{"compound": "Ba2CdP2", "space_group": "Cmc21", "system": "(100) surface, 8.9 Å film", "method": "PET-MAD-S 1.6 (machine-learned potential)", "surface energy per unit area [J/m^2]": 0.9}
{"compound": "Rh2Co3", "space_group": "R-3m", "system": "(10-11) surface, 11.2 Å film", "method": "SevenNet-l3i5 (machine-learned potential)", "surface energy per unit area [J/m^2]": 2.1}
{"compound": "FrCdP (100)", "space_group": "P4/nmm", "system": "15.7 Å thick film", "method": "r2SCAN+SOC", "remark": "doubtful: it includes the strain energy of another functional's geometry", "surface energy per unit area [J/m^2]": 0.4}
{"compound": "CoNiSi₂ (001)", "space_group": "P2₁", "system": "13.3 Å thick film", "method": "vdW-DF2", "remark": "doubtful: it includes the strain energy of another functional's geometry", "surface energy per unit area [J/m^2]": 0.6}